1. Ga5InBAs7 (space group R3m), +3% uniaxial deformation along [0001]: HISS volume 22 Å³/atom
2. Zr4N3 (space group R-3m), fixed Ti4N3 cell: HSE06 average DOS within approximately ±0.2 eV of the Fermi level 0.364 states/eV per atom